{"formula": "a-InGaZnO4 (cooling rate 3 K/ps)", "case": "11 non-hydroxyl O atoms (those within 4 Å of the defect) at interstitial H (charge +1; as a hydroxyl; nearest metals Zn at 2.3 Å, In at 2.7 Å, In at 2.7 Å, In at 2.8 Å and Zn at 3.0 Å)", "xc": "DFT (r2SCAN)", "remark": "not checked against measurements; a learned potential made the glass; without the cell's charged background, about 0.2 eV higher per unit of positive charge", "initial-state ⟨EB(defect) − EB(no defect)⟩ for the O 1s level of the same atoms [eV]": 0.13}